DFT results

At the TASK level, the N_O defect near the interface of SiO₂ with the polar faces of Al₀.₂₅Ga₀.₇₅N (5.6 Å inside a-SiO₂, from interface 1, the metal face (0001) of Al₀.₂₅Ga₀.₇₅N against SiO₂, at a 2-fold Si-coordinated site) (remark: one site in one model; shallow levels aren't counted) shows a stable charge state at the VBM of Al₀.₂₅Ga₀.₇₅N of 1 e and a stable charge state for the Fermi level at the Al₀.₂₅Ga₀.₇₅N conduction band minimum of -1 e. According to DFT-r2SCAN, an N dangling bond (backed by two Si) near the interface of Si3N4 on the polar faces of Al0.25Ga0.75N (5.4 Å into the amorphous Si3N4 from interface 1, the metal face, (0001), of Al0.25Ga0.75N against Si3N4) (remark: one site in one model; shallow levels aren't counted) has a stable charge state at the VBM of Al₀.₂₅Ga₀.₇₅N of 1 e and a stable charge state for the Fermi level at the Al₀.₂₅Ga₀.₇₅N conduction band minimum of -1 e. At the DFT-HSE06 level, an O vacancy with 2 N in place of 2 O beside it near the interface of Al2O3 on Al0.25Ga0.75N(0001) (0.8 Å deep in a-Al₂O₃ on Ga-face Al₀.₂₅Ga₀.₇₅N (0001), interface 1) (remark: one site in one model; shallow levels aren't counted) shows a stable charge state at the VBM of Al₀.₂₅Ga₀.₇₅N of 4 e and a stable charge state for the Fermi level at the Al₀.₂₅Ga₀.₇₅N conduction band minimum of -2 e.